PBE gives ordered K<sub>0.5</sub>Rb<sub>0.5</sub>CdF<sub>3</sub> (Fm-3m) a ρ of 4.267 g/cm3, a mean nearest-neighbor separation of 2.428 Å, a unit-cell parameter a of 8.969 Å and a Cd-site bond length averaged over the 6 nearest neighbours of 2.242 Å.
PBE+D3(BJ) predicts that BiSbSeTe<sub>2</sub> (C2/m) (C2/m ordering, 67% unlike pairs) has a ρ of 7.219 g/cm3, a mean nearest-neighbor separation of 2.997 Å, a unit-cell parameter a of 19.79 Å, a lattice parameter b of 4.237 Å, a cell length c of 7.353 Å and a β angle of the conventional unit cell of 97.04 °.